crystal & space group & case & functional & remark & computed band-gap energy [eV] & observed \\
\hline
RhNbO4 & #109 & (100)-oriented surface, 10.1 Å film & mBEEF & - & 0.00 & - \\
HfTi3Ni4Si4 & #215 & - & rSCAN & - & 0.88 & - \\
MgCd3Te4 & P-43m & - & DSH & - & 2.14 & - \\
MgCdTe2 & Pmn21 & (110) surface, 11.9 Å film & optB88-vdW & - & 1.76 & - \\
V2MoMn & Pmma & - & HSE06 & - & 0.00 & - \\
Sc4AsTe3 & #139 & (100)-oriented surface, 14.2 Å film & r²SCAN & - & 0.00 & - \\
Cu3Sn & #139 & (100)-oriented surface, 9.6 Å film & HSE06 & - & 0.00 & bulk Cu3Sn (phase not stated): band gap = 0 eV (a metal, no gap) \\
CaMgC3 & #31 & - & Hartree-Fock & - & 7.15 & - \\
Pd13Sn2 & #2 & - & r²SCAN & - & 0.00 & - \\
AuSn & #62 & - & HISS & - & 0.00 & AuSn (B8_1, P63/mmc): band gap = 0 eV (a metal, no gap) \\
TaPd3 & #194 & - & HSE03 & - & 0.00 & - \\
CeIr2Sn2 & #129 & - & HISS & - & 0.00 & - \\
Rb2NaP & P63/mmc & (10-10) surface, 13.7 Å film & BLYP & doubtful: the gap is so narrow that the bands may be crossed or inverted & 0.02 & - \\
Rb2SrSnTe4 & #121 & (001)-oriented surface, 8.0 Å film & HSE06 & - & 1.83 & - \\
Sc3RhCo2Ge3 & #38 & (010)-oriented surface, 16.6 Å film & HSE06 & - & 0.00 & - \\
Cs2RuO2Cl4 & I4/mmm & (100) surface, 14.5 Å film & HSE06 & - & 2.99 & - \\
Ta7Si & #139 & - & PBEsol & - & 0.00 & - \\
LaNiGa3 & #119 & - & HSE06 & - & 0.00 & - \\
PtNi2 & #141 & (001)-oriented surface, 11.0 Å film & HSE06 & - & 0.00 & - \\
RhCu5 & #123 & (101)-oriented surface, 10.0 Å film & HISS & - & 0.00 & - \\
Zn3SSeTe & #44 & (100)-oriented surface, 6.0 Å film & r²SCAN+D3(BJ) & - & 1.93 & - \\
GaAl3P2As2 & #156 & (11-20)-oriented surface, 9.8 Å film & HISS & - & 2.44 & - \\
V3WAl2C2 & #156 & - & PBEsol & - & 0.00 & - \\
Ru2Co5 & #166 & (0001)-oriented surface, 14.2 Å film & r²SCAN & - & 0.00 & - \\